Computed values

compound, space group, case, method, result
GeSi3O8, "C2/m, #12", in the SnSi3O8 lattice, GGA-PBE, "avg. NN distance rNN 1.831 Å; ⟨dNN⟩ (Ge site, 6-fold coordination) 1.942 Å"
Ti4S4Te3Se, -, "nanosheet, biaxially strained in plane by +1.2%", LDA, avg. NN distance rNN 2.478 Å; geometric thickness (center to center of the outermost atoms) 3.154 Å; shortest Se nearest-neighbour distance 2.540 Å; distance from selenium to the furthest atom in its first coordination sphere 2.540 Å
HfZrN2, P4/mmm, on the lattice of HfTiN2, GGA-PBE, "avg. NN distance rNN 2.202 Å; ⟨dNN⟩ (Zr site, 6-fold coordination) 2.208 Å"
Mn5S4Se, "R3m, #160", in the Cd5S4Se lattice, GGA-PBEsol, "avg. NN distance rNN 2.529 Å; ⟨dNN⟩ (Mn site, 4-fold coordination) 2.550 Å"
PbZnSe2, P3m1, on the lattice of PbCdSe2, GGA-PBEsol, "avg. NN distance rNN 2.652 Å; ⟨dNN⟩ (Zn site, 4-fold coordination) 2.575 Å"
Zr4Al2CO, P-3m1, on the lattice of Ti4Al2CO, GGA-PBEsol, "avg. NN distance rNN 2.292 Å; ⟨dNN⟩ (Zr site, 3-fold coordination) 2.157 Å"
ZrTaSi2, "Pmm2, #25", in the TiTaSi2 lattice, GGA-PBEsol, "avg. NN distance rNN 2.578 Å; ⟨dNN⟩ (Zr site, 12-fold coordination) 2.785 Å"
TiSSe, "P-3m1, #164", "[1-100] axis strained by +2%, remaining dimensions unchanged", PBE+D3(BJ), avg. NN distance rNN 2.479 Å; shortest Ti nearest-neighbour distance 2.426 Å; distance from titanium to the furthest atom in its first coordination sphere 2.545 Å
TiPtSe4, -, nanosheet, GGA-PBE, "avg. NN distance rNN 2.549 Å; geometric thickness (center to center of the outermost atoms) 3.058 Å; lattice parameter a 3.655 Å; b 6.114 Å; ⟨dNN⟩ (Ti site, 6-fold coordination) 2.581 Å"
Li2I3, "R-3c, #167", in the Ag2I3 lattice, GGA-PBEsol, "avg. NN distance rNN 2.888 Å; ⟨dNN⟩ (Li site, 6-fold coordination) 2.932 Å"
AlGa3As4, "P-43m, #215", in the AlIn3As4 lattice, GGA-PBEsol, "avg. NN distance rNN 2.583 Å; ⟨dNN⟩ (Ga site, 4-fold coordination) 2.588 Å"
Sr2ZrRuO6, "I4/m, #87", "[001] axis strained by +2%, remaining dimensions unchanged", GGA-PBE, avg. NN distance rNN 2.153 Å; shortest Sr nearest-neighbour distance 2.677 Å; distance from strontium to the furthest atom in its first coordination sphere 3.142 Å
CdI2, -, "sheet, +1% biaxial strain in its plane", GGA-PBEsol, avg. NN distance rNN 2.981 Å; geometric thickness (center to center of the outermost atoms) 3.370 Å; shortest Cd nearest-neighbour distance 2.981 Å; distance from cadmium to the furthest atom in its first coordination sphere 2.981 Å
SiGe5N8, Pm, "+1.5% biaxial strain in the (001) plane, other dimensions held", r²SCAN, avg. NN distance rNN 1.821 Å; shortest N nearest-neighbour distance 1.745 Å; distance from nitrogen to the furthest atom in its first coordination sphere 1.887 Å
MoReTe4, C2/m, "+2.4% uniaxial strain along [010], other dimensions held", rev-vdW-DF2, avg. NN distance rNN 2.707 Å; shortest Re nearest-neighbour distance 2.666 Å; distance from rhenium to the furthest atom in its first coordination sphere 3.090 Å
TiMoC, P31m, on the lattice of HfMoC, GGA-PBEsol, "avg. NN distance rNN 2.161 Å; ⟨dNN⟩ (Ti site, 3-fold coordination) 2.185 Å"